Simulation summary

BLYP run on FeCoNi, film, in (001) orientation,, roughly 12 angstroms thick, using the ordered phase's crystallographic axes, outermost iron atoms replaced by palladium finished: density of electronic states g(E) within roughly 0.2 eV on either side of the Fermi level = 1.046 states/eV per atom, spin polarization near E_F = -71.83 %, maximum atom-resolved spin moment = 2.756 μB
DFT (PBE) run on NbWSi4 (C2/m), (100) face, film thickness 8.0 Å finished: density of electronic states g(E) within roughly 0.2 eV on either side of the Fermi level = 0.620 states/eV per atom
PW91 run on MgAl2, film, in (11-20) orientation,, t_film ≈ 7 Å, surface ∥ parent {110}_cubic, outermost Al → Cd (remark: doubtful) finished: density of electronic states g(E) within roughly 0.2 eV on either side of the Fermi level = 0.284 states/eV per atom
DFT (PBEsol) run on CoCu2, film, in (001) orientation,, ~11 Å thick, outermost Cu replaced by Ag finished: density of electronic states g(E) within roughly 0.2 eV on either side of the Fermi level = 0.826 states/eV per atom, spin polarization near E_F = -62.92 %, maximum atom-resolved spin moment = 1.728 μB